First-principles data

transition-state theory on rev-vdW-DF2//r2SCAN+rVV10 (no better than guessing on published processes) run on bare Cu(111) versus amorphous SiO2 with 4.1 OH per nm², initial uptake of (cyclopentadienyl)tris(dimethylamido)hafnium after the inhibitor trimethoxy(propyl)silane (100 Pa; a layer with a one-molecule gap in each cell wherever it stays), precursor at 10 Pa (remark: this method missed its lab check on sticking probabilities; first steps on ideal surfaces, not a film's selectivity; one patch of a glass that a learned potential made; the slab has a lower form; this approach missed its lab check on selectivity; uptake on Cu(111) may be too high) finished: log10 of the uptake rate on Cu(111) over that on SiO2 (150 °C) = -1.6, log10 of the uptake rate on Cu(111) over that on SiO2 (250 °C) = -2.5, log10 of the uptake rate on Cu(111) over that on SiO2 (350 °C) = -3.1